DFT results

r2SCAN+rVV10 run on Zn (single atom) / free-standing pristine 1L 1T-HfS2, at the saddle point for penetration through the sheet (remark: the spin state depends on the k-mesh) finished: Hirshfeld atomic spin moment, Zn = 0.00 Bohr magnetons, total spin magnetic moment = 0 Bohr magnetons